First-principles data

MACE-MPA-0+D3(BJ) (machine-learned potential) run on fergusonite LuNbO4 [C2/c], -1% uniaxial strain along [010] finished: strain-induced change in total energy = 0.762 meV atom⁻¹, uniaxial normal stress (compression negative) = -2.079 GPa
Tersoff (force field) run on ordered Si0.375Ge0.625 [R3m], +3% biaxial strain parallel to (0001), zero out-of-plane strain finished: strain-induced change in total energy = 24.10 meV atom⁻¹, half-trace of the in-plane stress tensor (compression negative) = 5.581 GPa
LDA run on Zr3InN [Pm-3m], -3% axial strain in the [001] direction (remark: doubtful) finished: strain-induced change in total energy = 3.044 meV atom⁻¹
r²SCAN run on CZGeSe [Pmn21], ε_biax = -1.6% in the (100) plane finished: strain-induced change in total energy = 4.456 meV atom⁻¹, half-trace of the in-plane stress tensor (compression negative) = -1.984 GPa
PET-OMat-S (machine-learned potential) run on IrCo4 [C2/m], -1.6% axial strain in the [100] direction finished: strain-induced change in total energy = 2.834 meV atom⁻¹, uniaxial normal stress (compression negative) = -4.902 GPa
PET-MAD-S 1.6 (machine-learned potential) run on kotulskite (PdTe) [P63/mmc], +1.12% shear strain between [0001] and [1-100] finished: strain-induced change in total energy = 0.131 meV atom⁻¹, shear component of the stress tensor = 0.146 GPa
vdW-DF-C09 run on beta-diarsenic tritelluride, ε_biax = +1.5% in the (0001) plane finished: strain-induced change in total energy = 3.541 meV atom⁻¹, half-trace of the in-plane stress tensor (compression negative) = 1.232 GPa
PET-OMat-S+D3(BJ) (machine-learned potential) run on ZrTiSe2H2Br2 [R3m], -1.5% biaxial strain in the (0001) plane finished: strain-induced change in total energy = 5.051 meV atom⁻¹, half-trace of the in-plane stress tensor (compression negative) = -3.192 GPa
PET-OMat-S (machine-learned potential) run on CeGa [Cmcm], +2% biaxial strain parallel to (001), zero out-of-plane strain finished: strain-induced change in total energy = 7.845 meV atom⁻¹, half-trace of the in-plane stress tensor (compression negative) = 2.311 GPa
PET-OMat-S (machine-learned potential) run on La3Cu3Sb4 [I-43d], ε_biax = -1.5% in the (110) plane finished: strain-induced change in total energy = 5.043 meV atom⁻¹, half-trace of the in-plane stress tensor (compression negative) = -2.307 GPa
GGA-PBEsol run on double perovskite Ba2MgUO6, ε_biax = +3% in the (111) plane finished: strain-induced change in total energy = 17.27 meV atom⁻¹, half-trace of the in-plane stress tensor (compression negative) = 6.089 GPa
CHGNet 0.3.0 (machine-learned potential) run on hexagonal Mn5Ge3 [P63/mcm], +2.4% biaxial strain in the (0001) plane, other dimensions held finished: strain-induced change in total energy = 13.48 meV atom⁻¹, half-trace of the in-plane stress tensor (compression negative) = 5.700 GPa
PET-OMat-S (machine-learned potential) run on MgHCl [P63/mmc], ε_biax = +2.25% in the (11-20) plane finished: strain-induced change in total energy = 3.015 meV atom⁻¹, half-trace of the in-plane stress tensor (compression negative) = 1.019 GPa
PET-OMat-S (machine-learned potential) run on Al3B3N3SbP2 [P31m], ε_biax = -0.75% in the (0001) plane finished: strain-induced change in total energy = 1.664 meV atom⁻¹, half-trace of the in-plane stress tensor (compression negative) = -2.796 GPa
PET-MAD-S 1.6+D3(BJ) (machine-learned potential) run on auric chloride [P21/c], ε_biax = +1.5% in the (001) plane finished: strain-induced change in total energy = 0.553 meV atom⁻¹, half-trace of the in-plane stress tensor (compression negative) = 0.225 GPa
r²SCAN run on Sr2SnH8 [C2/m], ε_biax = +1% in the (001) plane finished: strain-induced change in total energy = 0.394 meV atom⁻¹, half-trace of the in-plane stress tensor (compression negative) = 0.613 GPa
GGA-PBEsol run on AuBiTe [C2/c], +1.6% biaxial strain in the (001) plane (remark: doubtful: it relaxed to a cell whose proportions differ from the given one's by over 8%) finished: strain-induced change in total energy = 3.223 meV atom⁻¹, half-trace of the in-plane stress tensor (compression negative) = 1.402 GPa
GGA-PBEsol run on Sn6S2PoTe3 [C2/m], +2.25% uniaxial strain along [010], other dimensions held finished: strain-induced change in total energy = 3.590 meV atom⁻¹, uniaxial normal stress (compression negative) = 1.730 GPa
PET-MAD-S 1.6 (machine-learned potential) run on RuCu3Al3 [R3m], +2% axial strain in the [11-20] direction finished: strain-induced change in total energy = 1.791 meV atom⁻¹, uniaxial normal stress (compression negative) = 2.066 GPa
r²SCAN run on ordered Mg0.25Cd0.75S0.75Se0.25 [Pmmm], ε_biax = +1.5% in the (100) plane finished: strain-induced change in total energy = 3.655 meV atom⁻¹, half-trace of the in-plane stress tensor (compression negative) = 2.075 GPa
PET-OMat-S (machine-learned potential) run on vanadium(II) selenide [P63/mmc], ε_biax = -1% in the (0001) plane (remark: not the ground state) finished: strain-induced change in total energy = 2.440 meV atom⁻¹, half-trace of the in-plane stress tensor (compression negative) = -2.296 GPa
PET-OMat-S (machine-learned potential) run on Nb5Te4 [I4/m], +3% axial strain in the [001] direction finished: strain-induced change in total energy = 2.556 meV atom⁻¹, uniaxial normal stress (compression negative) = 1.187 GPa
PET-MAD-S 1.6 (machine-learned potential) run on Nb5Pb [Cmmm], +3.6% shear strain between [001] and [100] finished: strain-induced change in total energy = 3.878 meV atom⁻¹, shear component of the stress tensor = 1.894 GPa
r2SCAN+D3(BJ) run on C7H5NS5 [P-1], -1.5% uniaxial strain along [100] finished: strain-induced change in total energy = 0.498 meV atom⁻¹, uniaxial normal stress (compression negative) = -0.793 GPa